First-principles data

Within mTASK, Ag2CuF4 (Cmce) is found to have a magnetic moment per atom of 0.14 μB per atom.
SrCrO2 (P4/mmm) (+1% biaxial strain in the (100) plane) was studied in optPBE-vdW, where its magnetic moment per atom equals 0.00 μB per atom.
Within PBEsol, monoclinic NiPdFeMn (P2/m) (remark: not the ground state) is found to have a magnetic moment per atom of 1.81 μB per atom.
Within r2SCAN, cubic NiV3 (Pm-3n) (on the lattice of V3Ir) (remark: doubtful: the run may have ended in a false, metastable or unconverged electronic or spin state) is found to have a magnetic moment per atom of 0.02 μB per atom.
Co2PtIr2Al3 (Pmm2) was studied in LDA, where its magnetic moment per atom equals 0.12 μB per atom.
Within PBEsol, cubic AlMn (Pm-3m) (-0.75% uniaxial strain along [111]) is found to have a magnetic moment per atom of 0.93 μB per atom.
Ni2SiO4 (Fd-3m) (-1.5% uniaxial strain along [111], other dimensions held) was studied in PBEsol, where its magnetic moment per atom equals 0.57 μB per atom.
Within r2SCAN, orthorhombic EuI2 (Pnma) is found to have a magnetic moment per atom of 2.33 μB per atom.
Within PBEsol+SOC, hexagonal MnCaPH (P63mc) (remark: not the ground state) is found to have a magnetic moment per atom of 0.90 μB per atom.
Within PBEsol, tetragonal AuFe (P4/mmm) is found to have a magnetic moment per atom of 1.46 μB per atom.
Within EV93, tetragonal Ir6CrNb (P4/mmm) is found to have a magnetic moment per atom of 0.18 μB per atom.
trigonal VMoTe4 (P-3m1) (+2% biaxial strain in the (0001) plane) was studied in r²SCAN+rVV10, where its magnetic moment per atom equals 0.17 μB per atom.